Q: What does DFT-r2SCAN give for orthorhombic ordered K0.75Li0.25Ge (space group Pnma)?
A: The volume is 29.8 Å³/atom.